First-principles data

We ran r2SCAN with HSE06 band edges on Na on the Sn site (Na_Sn) in NaSn2(PO4)3 (R-3c) (remark: further charges may be stable) and found that its zero-phonon energy for electron capture at a centre of charge -2 is 2.03 eV, its reorganisation energy λ for electron capture by a centre of charge -2 is 1.51 eV, its average phonon energy ⟨ħω⟩ for electron trapping at a defect of charge -2 is 91 meV, its lower-bound Huang-Rhys factor for capture of an electron by the defect with charge -2 is 16.6 and its configuration-coordinate crossing-point barrier for electron capture by the -2 charge state is 0.04 eV.
When interstitial Se in Mg2TeSe (Cm) is calculated with r2SCAN+rVV10 with HSE06 band edges, the zero-phonon line (ZPL) for hole capture at q = -1 is 2.22 eV, the E_rel (h⁺ capture at q = -1) is 1.07 eV, the emission peak energy for radiative hole capture in charge state -1 is 1.15 eV and the PL FWHM (300 K, hole capture, initial charge -1) is 0.56 eV.